{"compound": "amorphous InGaZnO4", "system": "O atom (bonded to 2 Ga and 1 Zn; to 1 Ga and 3 Zn without the defect; 3.95 Å from the defect) at an O vacancy (charge +2; the missing O was bonded to 1 In, 1 Ga and 1 Zn; nearest metals In at 2.1 Å, Zn at 2.2 Å, Ga at 2.4 Å, Zn at 2.9 Å and Zn at 3.0 Å)", "method": "r2SCAN", "remark": "such values missed their lab check; a learned potential made the glass", "C_Q(¹⁷O) [MHz]": 4.10, "EFG asymmetry parameter η": 0.78}